Within PBEsol, triclinic HgCa2TeO6 [P-1] is found to have a density of 6.18 g/cm³. tetragonal U2Co2Ni4O11 [I4/mmm] was studied in r2SCAN+U, where its density equals 7.07 g/cm³.